r2SCAN+rVV10 on rev-vdW-DF2 geometries gives an ordered monolayer of the carboxylic acid C12H25NO2 (R-COOH → RCOO* + ½ H2, R = 11-aminoundecyl) on bare Ni(111) (5.5 molecules per nm², 2 per cell) (remark: not checked against measurements; uncertain by about 0.2 μB) a m$_{spin}$(coated FM slab) − m$_{spin}$(uncoated FM slab) of 0.0 μB per molecule.